At the harmonic transition-state theory on RPBE//rev-vdW-DF2 level, Mo(CH$_{2}$CHCHCH$_{2}$)$_{3}$* dissociation into Mo(CH$_{2}$CHCHCH$_{2}$)$_{2}$* and CH$_{2}$CHCHCH$_{2}$* on Mo(110) (remark: the barrier may be far too high, as the path may not begin at the reactant's lowest pose; no saddle, as the path falls straight to the products) shows a log10 of the forward rate constant in s⁻¹ at 200 °C of 2.4, a log10 of the forward rate constant in s⁻¹ at 300 °C of 4.1, a log10 of the forward rate constant in s⁻¹ at 400 °C of 5.3, a log10 k$_{b}$ (s⁻¹ per site, unit coverages) at 300 °C of -4.9 and a reactive sticking coefficient at 300 °C (log10) of 0.0.